LiGeCl3 [P63] was studied in rev-vdW-DF2, where its volume equals 23.2 Å³ per atom.

Si2O3(OH)2 [Ccc2] was studied in DFT (r2SCAN), where its net magnetic moment equals 0.00 μB per atom.

Within r2SCAN+rVV10, NaGdSe2 [R-3m] is found to have a calculated least direct gap of 2.26 eV.

Within DFT (r2SCAN), Zr2BiTe [P-6m2] is found to have a formation energy of -0.65 eV per atom.